First-principles data

monoclinic ordered CrTe1.5Se0.5 [No. 4] by SevenNet-0 (machine-learned potential) => G_VRH 31.03 GPa, VRH Young's modulus 73.02 GPa, ω_max(Γ) of the simulation cell 193.6 1/cm, formation energy referenced to the Pa-3 phases of CrSe2 and CrTe2 13.07 meV/atom, Poisson's ratio (Hill) 0.176, longitudinal wave velocity of the polycrystalline aggregate 3.408 km/s
tetragonal W5AlTa4 [No. 123] by PET-OMAD-S (machine-learned potential) => G_VRH 71.79 GPa, VRH Young's modulus 195.0 GPa, single-crystal elastic constant C11 305.8 GPa, single-crystal elastic constant C12 199.0 GPa, single-crystal elastic constant C13 175.2 GPa, single-crystal elastic constant C33 355.4 GPa